Simulation summary

Crystal & Functional & Segregation energy per defect [eV] & Boundary energy γ [J/m2] & Volume expansion per unit boundary area [Å] \\
\hline
Σ3(112) grain boundary in Cu with C in hole 1 and C in hole 3 and its roomy atom taken out and its tight atom taken out & PET-MAD (a learned potential) & -0.418 & 1.37 & 1.40 \\
Σ7 twist (111) grain boundary in Cu with S in hole 1 and S for its roomy atom & PET-MAD (a learned potential) & 0.364 & 0.672 & 1.10 \\
a (21-30) grain boundary in Ru with C in hole 1 & PET-MAD (a learned potential) & -1.23 & 0.861 & 0.320 \\